Calculations on ZrNa2Ge2O7 (P-1, triclinic) with r2SCAN yield a rms displacement at 298 K (Na, a) of 0.159 Å, a rms displacement at 298 K (Na, b) of 0.122 Å, a rms displacement at 298 K (Na, c) of 0.122 Å, a rms displacement at 298 K (Zr, a) of 0.068 Å, a rms displacement at 298 K (Zr, b) of 0.073 Å and a rms displacement at 298 K (Zr, c) of 0.071 Å.

With r2SCAN, we obtain for BaRu(AsO4)2 (P-3) a rms displacement at 298 K (O, c) of 0.138 Å and a rms displacement at 298 K (O, perpendicular to c) of 0.117 Å.

Calculations on KAl3(SO4)2(OH)6 (R-3m) with r2SCAN yield a rms displacement at 298 K (S, c) of 0.066 Å, a rms displacement at 298 K (S, perpendicular to c) of 0.071 Å, a rms displacement at 298 K (O, c) of 0.089 Å and a rms displacement at 298 K (O, perpendicular to c) of 0.086 Å.

With r2SCAN, we obtain for ZnIrTaO6 (P42nm) a rms displacement at 298 K (Zn, c) of 0.067 Å, a rms displacement at 298 K (Zn, perpendicular to c) of 0.084 Å, a rms displacement at 298 K (Ir, c) of 0.049 Å, a rms displacement at 298 K (Ir, perpendicular to c) of 0.053 Å, a rms displacement at 298 K (Ta, c) of 0.066 Å and a rms displacement at 298 K (Ta, perpendicular to c) of 0.061 Å.

With r2SCAN, we obtain for Y6N5 (C2/m, monoclinic) a rms displacement at 298 K (Y, a) of 0.061 Å, a rms displacement at 298 K (Y, b) of 0.060 Å, a rms displacement at 298 K (Y, c) of 0.060 Å, a rms displacement at 298 K (N, a) of 0.072 Å, a rms displacement at 298 K (N, b) of 0.072 Å and a rms displacement at 298 K (N, c) of 0.072 Å.

With r2SCAN, we obtain for Al4SiO8 (C2/m) a rms displacement at 298 K (O, a) of 0.065 Å, a rms displacement at 298 K (O, b) of 0.059 Å and a rms displacement at 298 K (O, c) of 0.065 Å.

Calculations on BaAs2O6 (C2/c, monoclinic) with r2SCAN yield a rms displacement at 298 K (O, a) of 0.096 Å, a rms displacement at 298 K (O, b) of 0.094 Å and a rms displacement at 298 K (O, c) of 0.095 Å.

Calculations on LaSb3O9 (Cmcm) with r2SCAN yield a rms displacement at 298 K (O, a) of 0.091 Å, a rms displacement at 298 K (O, b) of 0.077 Å and a rms displacement at 298 K (O, c) of 0.078 Å.

Calculations on AlLi3F6 (Pna21, orthorhombic) with r2SCAN yield a rms displacement at 298 K (Li, a) of 0.118 Å, a rms displacement at 298 K (Li, b) of 0.129 Å, a rms displacement at 298 K (Li, c) of 0.119 Å, a rms displacement at 298 K (Al, a) of 0.085 Å, a rms displacement at 298 K (Al, b) of 0.074 Å and a rms displacement at 298 K (Al, c) of 0.072 Å.

Calculations on SnCuLa3Se7 (P63, hexagonal) with r²SCAN+rVV10 yield a rms displacement at 298 K (La, c) of 0.104 Å, a rms displacement at 298 K (La, perpendicular to c) of 0.092 Å, a rms displacement at 298 K (Cu, c) of 0.178 Å, a rms displacement at 298 K (Cu, perpendicular to c) of 0.102 Å, a rms displacement at 298 K (Sn, c) of 0.085 Å and a rms displacement at 298 K (Sn, perpendicular to c) of 0.105 Å.

Calculations on GaPd2Y (Pnma, orthorhombic) with r2SCAN yield a rms displacement at 298 K (Ga, a) of 0.086 Å, a rms displacement at 298 K (Ga, b) of 0.092 Å and a rms displacement at 298 K (Ga, c) of 0.083 Å.

With r2SCAN, we obtain for benitoite-type ZrBaSi3O9 a rms displacement at 298 K (O, c) of 0.104 Å and a rms displacement at 298 K (O, perpendicular to c) of 0.091 Å.

With r2SCAN, we obtain for In6Sr2BaO12 (P-6, hexagonal) a rms displacement at 298 K (O, c) of 0.074 Å and a rms displacement at 298 K (O, perpendicular to c) of 0.085 Å.

Calculations on CoBa2F6 (P-1, triclinic) with r²SCAN+U yield a rms displacement at 298 K (F, a) of 0.124 Å, a rms displacement at 298 K (F, b) of 0.124 Å and a rms displacement at 298 K (F, c) of 0.128 Å.

With r2SCAN, we obtain for BiScO3 (Pnma) a rms displacement at 298 K (Bi, a) of 0.079 Å, a rms displacement at 298 K (Bi, b) of 0.095 Å, a rms displacement at 298 K (Bi, c) of 0.077 Å, a rms displacement at 298 K (Sc, a) of 0.070 Å, a rms displacement at 298 K (Sc, b) of 0.066 Å and a rms displacement at 298 K (Sc, c) of 0.070 Å.

With r²SCAN+U, we obtain for tavorite LiFePO5H a rms displacement at 298 K (O, a) of 0.081 Å, a rms displacement at 298 K (O, b) of 0.083 Å and a rms displacement at 298 K (O, c) of 0.089 Å.